La2NiPaS5 (lanthanum nickel protactinium sulfide) (Cmc2_1, #36) by r2SCAN meta-GGA → magnetic moment 0.0 μB per atom